Computed values

compound & method & energy relative to the I-4 structure [meV/atom] \\
\hline
wurtzite-stannite Cu2ZnSnS4 & PBE+D3 & 9.64 \\